Calculated properties

We ran ωB97X-D3(BJ) on gaseous Pd(OH)(hfac) (name: (hexafluoroacetylacetonato)(hydroxo)palladium) and found that its shortest Pd-O distance (center to ligand) is 1.875 Å, its longest Pd-O distance (center to ligand) is 2.022 Å, its smallest O-Pd-O angle is 93 degrees and its largest O-Pd-O angle is 172 degrees.